Simulation summary

DFT-LDA run on CaZnIn (P31m) finished: mean density of states in a window of roughly ±0.4 eV centred on E_F = 0.596 states/eV per atom
HISS run on Zr2TiS3Se3, two-dimensional crystal finished: ionization potential = 6.62 eV